First-principles data

| Crystal | Space group | Method | net magnetization [T] |
|---|---|---|---|
| europium magnesium tantalum oxide Eu3MgTa2O9 | P-3m1 | r2SCAN | 1.28 |